[vdW-DF-cx] barium iridium oxide (BaIrO₅) (P-1), (001) slab, 13.2-Å-thick slab: workfunction = 4.39 eV
[HISS] Hf-Ti-Ga compound HfTi₂Ga₂ (P4/mbm), (100) slab, 7.2-Å-thick slab: D(E) averaged from about 0.2 eV below to about 0.2 eV above E_F = 0.718 states/eV per atom
[r²SCAN] calcium rhodium gallium silicide (CaRh₂GaSi) (P4/nmm), (100) slab, 6.2-Å-thick slab: surface formation energy = 1.42 J/m²
[GGA-PBEsol] CuAu-type NbIr, Sn on the Ir site, 1 out of 16 (remark: doubtful): ΔE_sub = 0.53 eV